First-principles data

At the PBEsol level, the C adatom on the (100) surface of titanium mononitride (TiN) (space group Fm-3m, cubic) (bulk-terminated stepped (501) surface with steps along [010] and 10.5 Å wide terraces, C adsorbed at the terrace centre at one atom per 8.4 Å of step, bonded to 1 N and 1 Ti of the terrace) (remark: converged only to about 0.04 eV) shows a work function minus that of the bare surface of 0.60 eV.